Computed values

hydroxylated m-ZrO₂(1̄11) slab with 4.5 bridge-bonded OH per nm² of surface, surface O atom (bonded to 2 Zr, and to Hf of the adsorbate; 0.4 Å below the adsorbate-free surface's top heavy atom) beside the adsorbed product of the step O-H* + O-Hf(NEtMe)3* → (O)2Hf(NEtMe)2* + HNEtMe (earlier: Hf(NEtMe)4 binds at O-H and loses NEtMe as HNEtMe), at a coverage of 0.75/nm² | r2SCAN+rVV10 (remark: the product may have lower forms) | O-Zr bond length (min) 2.05 Å | longest O–Zr bond 2.18 Å | O–Hf bond length to the adsorbate 2.03 Å